## PdTa2S4Se2, sheet
DFT-PBE results
remark: doubtful
work function: 5.31 eV

## SnSi11 (P-4m2)
DFT-HSE06 results
computed band gap: 0.85 eV

## Ta2NbAl6 (C222)
DFT-PBE results
volume: 16.9 Å³/atom

## MnCoNi2 (Pmmm)
DFT-r2SCAN results
density of states within about 0.4 eV of the Fermi level: 0.874 states/eV per atom
largest spin moment on one atom: 3.371 μB